formula	symmetry	case	functional	remark	result
4H-silicon carbide	-	pair made of antisite C on the Si sublattice and Sc incorporated on the Si sublattice, 4H polytype, charge 0, spin 1/2, on the hexagonal site of Si and the quasi-cubic site of Si, about Cs symmetry, nucleus: C with 3 C at 1.41 to 1.55 Å, part of the defect, 2.74 Å from the atom with the most spin	DD-PBE0 on HSE06 geometries	-	isotropic ¹³C hyperfine coupling constant 9.19 MHz; dipolar ¹³C hyperfine coupling constant T (A∥ = a_iso + 2T) -1.66 MHz; net unpaired spin inside the atomic Voronoi polyhedron -0.008 electrons
C	Fd-3m	Be on C's site next to O on C's site, charge +1, spin 1/2, about Cs symmetry, nucleus: C with 3 C at 1.50 to 1.53 Å and 1 Be at 1.63 Å, 2.71 Å from the atom with the most spin, mean of 2 alike	r2SCAN on HSE06 geometries	in a test radical the isotropic part was over 25% off the all-electron value	isotropic ¹³C hyperfine coupling constant 16.4 MHz; dipolar ¹³C hyperfine coupling constant T (A∥ = a_iso + 2T) 8.06 MHz